First-principles data

At the DFT (r2SCAN) level, Cu2HgSiSeTe3 (space group Cm) (Cm order with 50% unlike pairs) shows a theoretical density of 6.300 g/cm3, a mean nearest-neighbor separation of 2.488 Å, a unit-cell parameter a of 11.93 Å, a b of 8.563 Å, a lattice constant c of 8.437 Å and a lattice parameter β (conventional cell) of 90.16 deg.

At the hybrid DFT (HSE06) level, Al6N5As (space group R3) (-0.5% biaxial strain in the (0001) plane) shows a me* of 0.26 m0.

According to DFT-PBEsol, Pb7Se6Te (space group R3m) has an average volume per atom of 37.4 Å³ per atom.

According to DFT-PBEsol, NbVRh6 (space group P-6m2) (on the lattice of NbVNi6) has a mean nearest-neighbor separation of 2.489 Å and a Rh-site bond length averaged over the 12 nearest neighbours of 2.522 Å.